compound  space group  system  functional  remark  result  experimental value
trigonal C3HfTi5  #157  -  PBEsol  -  density of states within about 0.2 eV of the Fermi level 0.721 states/eV per atom; shear modulus (Hill average) 60.39 GPa; Young's modulus (Hill average) 158.1 GPa; elastic constant C11 338.6 GPa; elastic constant C12 58.80 GPa; elastic constant C13 51.41 GPa  -
hexagonal C2GaNiV4  #187  -  LDA  -  density of states within about 0.2 eV of the Fermi level 0.618 states/eV per atom  -
SrCu2  Fd-3m  -  revTPSS  -  density of states within about 0.2 eV of the Fermi level 0.668 states/eV per atom  -
orthorhombic ordered Ta0.25Nb0.75Mo  #47  -  WC  -  density of states within about 0.2 eV of the Fermi level 0.609 states/eV per atom  -
tetragonal C2N2TiV3  #139  lattice parameters set to TiNb3C2N2 values  PBEsol  -  density of states within about 0.2 eV of the Fermi level 0.783 states/eV per atom  -
monoclinic AlLaZn  #12  -  r²SCAN  -  density of states within about 0.2 eV of the Fermi level 0.670 states/eV per atom; resistivity times mean free path, ρλ (mean over directions) 18.75 10⁻¹⁶ Ω m²  -
trigonal Ge2H6Ni  #164  -  r²SCAN+SOC  -  density of states within about 0.2 eV of the Fermi level 0.241 states/eV per atom  -
trigonal Au2Hg2MgY  #164  lattice parameters set to MgYAu2Zn2 values  HSE12s  -  density of states within about 0.2 eV of the Fermi level 0.372 states/eV per atom  -
NbPt3  Pm-3m  on the lattice of NbRh3  LDA+SOC  -  density of states within about 0.2 eV of the Fermi level 1.223 states/eV per atom  -
tetragonal Hf2RuZr  #99  -  r²SCAN  -  density of states within about 0.2 eV of the Fermi level 0.988 states/eV per atom; mean Fermi velocity 3.604 10⁵ m/s; Drude plasma energy (mean over directions) 4.473 eV; Drude plasma energy (in the basal plane) 4.848 eV; Drude plasma energy (along c) 3.611 eV; resistivity times mean free path, ρλ (mean over directions) 10.54 10⁻¹⁶ Ω m²  -
orthorhombic ordered Ti0.75Hf0.25  #38  lattice parameters set to Ti3Nb values  HSE06  -  density of states within about 0.2 eV of the Fermi level 0.724 states/eV per atom; mean Fermi velocity 3.625 10⁵ m/s  -
hexagonal GePdTa  #189  -  LDA  -  density of states within about 0.2 eV of the Fermi level 0.781 states/eV per atom  -
rhombohedral CuGaSr2  #160  -  r²SCAN+SOC  -  density of states within about 0.2 eV of the Fermi level 0.779 states/eV per atom  -
orthorhombic ordered Hf0.25Ti0.75N  #47  -  LDA  -  density of states within about 0.2 eV of the Fermi level 0.386 states/eV per atom  -
tetragonal Mo2Nb2W  #139  -  vdW-DF-cx  -  density of states within about 0.2 eV of the Fermi level 0.536 states/eV per atom  -
cubic CoMn3  #221  -  r²SCAN  doubtful: a missing or small moment may come from starting with too little spin, or none  density of states within about 0.2 eV of the Fermi level 1.288 states/eV per atom  -
tetragonal FeMn3Rh2  #123  -  r²SCAN  -  density of states within about 0.2 eV of the Fermi level 1.011 states/eV per atom; spin polarisation near the Fermi level 8.85 %; largest spin moment on one atom 3.787 μB  -
orthorhombic SRO  #74  -  PBEsol  -  density of states within about 0.2 eV of the Fermi level 0.495 states/eV per atom; spin polarisation near the Fermi level -19.74 %; largest spin moment on one atom 1.054 μB  SrRuO3 (perovskite, Pnma): ordered moment 1.4 μB (for Ru, neutron diffraction)
hexagonal AlRu5  #189  lattice parameters set to Cu5Al values  r²SCAN+SOC  -  density of states within about 0.2 eV of the Fermi level 1.035 states/eV per atom  -
hexagonal AlNTi2  #194  under biaxial strain of +0.5% in the (0001) plane  r²SCAN  -  density of states within about 0.2 eV of the Fermi level 0.454 states/eV per atom; energy relative to the unstrained cell 0.688 meV/atom; mean in-plane stress, positive in tension 1.735 GPa  -
monoclinic N3NbVZr  #8  lattice parameters set to TaNbVN3 values  r²SCAN  -  density of states within about 0.2 eV of the Fermi level 0.487 states/eV per atom; Drude plasma energy (mean over directions) 3.008 eV; resistivity times mean free path, ρλ (mean over directions) 16.14 10⁻¹⁶ Ω m²  -
hexagonal N2TiW  #187  -  PBEsol  -  density of states within about 0.2 eV of the Fermi level 0.416 states/eV per atom; mean Fermi velocity 5.573 10⁵ m/s  -
InMnVCl6  P312  -  PBEsol  -  density of states within about 0.2 eV of the Fermi level 0.668 states/eV per atom; spin polarisation near the Fermi level 100 %; shear modulus (Hill average) 9.21 GPa; Young's modulus (Hill average) 23.75 GPa; elastic constant C11 46.11 GPa; elastic constant C12 19.93 GPa  -
cubic GaSiTa6  #200  -  SG4  -  density of states within about 0.2 eV of the Fermi level 1.213 states/eV per atom  -
orthorhombic AlInNSb  #17  -  PBEsol  -  density of states within about 0.2 eV of the Fermi level 0.469 states/eV per atom  -
orthorhombic MnNb2Zr  #71  -  LDA  -  density of states within about 0.2 eV of the Fermi level 0.772 states/eV per atom; mean Fermi velocity 4.243 10⁵ m/s  -
hexagonal GaMg2  #189  -  r²SCAN  -  density of states within about 0.2 eV of the Fermi level 0.268 states/eV per atom  -
YMn2O6  P-31m  -  PBEsol  -  density of states within about 0.2 eV of the Fermi level 0.542 states/eV per atom; spin polarisation near the Fermi level 100 %; shear modulus (Hill average) 67.61 GPa; Young's modulus (Hill average) 179.5 GPa; elastic constant C11 305.2 GPa; elastic constant C12 147.6 GPa  -
tetragonal AlRh2W  #123  -  LDA  -  density of states within about 0.2 eV of the Fermi level 0.299 states/eV per atom; mean Fermi velocity 6.183 10⁵ m/s  -
Mg2Os2P  P4/mbm  -  TM  -  density of states within about 0.2 eV of the Fermi level 0.260 states/eV per atom  -
CrB-type zirconium monosilicide  -  +2.4% strain applied along the [010] axis  HISS  -  density of states within about 0.2 eV of the Fermi level 0.209 states/eV per atom; mean Fermi velocity 6.314 10⁵ m/s; energy relative to the unstrained cell 10.29 meV/atom; uniaxial stress, positive in tension 7.734 GPa  -
zirconium carbosulfide MAX phase  -  under biaxial strain of +1.5% in the (10-10) plane  AM05  -  density of states within about 0.2 eV of the Fermi level 0.214 states/eV per atom  -